- Zr2Si (space group I4/mcm): r2SCAN lattice constant a 6.631 Å, lattice constant c 5.295 Å [expt.: a = 6.612 Å (tetragonal)]
- MgNi4O8 (space group #166): PBEsol lattice constant a 5.644 Å, lattice constant c 14.59 Å
- ScIn2N3 (space group #156): r2SCAN lattice constant a 3.518 Å, lattice constant c 8.544 Å, density 5.742 g/cm³, mean distance to the nearest neighbour 2.133 Å, shortest distance between two atoms 2.094 Å
- Hf4C2AsS (space group #187): r2SCAN lattice constant a 3.407 Å, lattice constant c 12.20 Å, density 11.44 g/cm³, mean distance to the nearest neighbour 2.403 Å, shortest distance between two atoms 2.298 Å
- Hf6CoP2 (space group #157), Mo-for-Hf substitution (14-fold site), 1 out of 18: r2SCAN lattice constant a 7.225 Å, lattice constant c 3.497 Å, mean distance from the doped site to its 2 nearest neighbours 2.473 Å, change in volume per atom -1.383 %
- In6Ga2As7Sb (space group #8), Mg-for-In substitution (site 2 of 6), 1 out of 18: r2SCAN lattice constant a 7.390 Å, lattice constant b 4.267 Å, lattice constant c 28.26 Å, mean distance from the doped site to its 4 nearest neighbours 2.587 Å, change in volume per atom -0.538 %
- Ag2TeS3 (space group #9), Se-for-S substitution (site 3 of 3), x_Se = 16.7%: HSE06 lattice constant a 6.920 Å, lattice constant b 11.76 Å, lattice constant c 8.080 Å, mean distance from the doped site to its 4 nearest neighbours 2.673 Å, change in volume per atom 2.306 %
- Sc3InN4 (space group #65), Ti-for-Sc substitution (site 3 of 3), 1 out of 12: r2SCAN lattice constant a 6.389 Å, lattice constant b 12.80 Å, lattice constant c 4.526 Å, mean distance from the doped site to its 6 nearest neighbours 2.185 Å, change in volume per atom -1.207 %
- Y3ScIn4N8 (space group #8): r2SCAN lattice constant a 21.80 Å, lattice constant b 3.365 Å, lattice constant c 5.795 Å
- NbRu3Al2 (space group #123), Zn-for-Al substitution, 1 out of 8: r2SCAN lattice constant a 3.078 Å, lattice constant c 8.995 Å, mean distance from the doped site to its 14 nearest neighbours 2.807 Å, change in volume per atom 0.017 %
- Ti6IrBi (space group #200), Ni-for-Ir substitution, 1 out of 4: r2SCAN lattice constant a 5.129 Å, mean distance from the doped site to its 12 nearest neighbours 2.843 Å, change in volume per atom -0.318 %
- IrPdGe (space group #129), Co-for-Ir substitution, 1 out of 8: PBEsol lattice constant a 3.794 Å, lattice constant c 6.305 Å, mean distance from the doped site to its 12 nearest neighbours 2.683 Å, change in volume per atom -1.773 %
- Ti2Pt9In (space group P4/mmm): r2SCAN lattice constant a 3.954 Å, lattice constant c 11.88 Å, density 17.59 g/cm³, mean distance to the nearest neighbour 2.737 Å, mean distance from Ti to its 12 nearest neighbours 2.768 Å
- CsRb3Cu2As2 (space group #6), Sn-for-As substitution (9-fold site), x_Sn = 25%: HSE06 lattice constant a 6.427 Å, lattice constant b 6.545 Å, lattice constant c 6.993 Å, mean distance from the doped site to its 2 nearest neighbours 2.570 Å, change in volume per atom 5.847 %
- Ni5AsTe2, Bi-for-As substitution in a sheet, 1 out of 4: r2SCAN (remark: doubtful: the cells may differ in a second way, such as a distortion that only some of them made, so their differences needn't come from the stated change) lattice constant a 3.949 Å, height between the outermost atoms 6.006 Å, mean distance from the doped site to its 12 nearest neighbours 2.742 Å
- cubic perovskite SrSiO3: r2SCAN lattice constant a 3.662 Å, density 5.534 g/cm³, mean distance to the nearest neighbour 1.983 Å, mean distance from O to its 2 nearest neighbours 1.831 Å [expt.: SrSiO3 (hexagonal SrSiO3): density = 3.65 g/cm³ (single crystal)]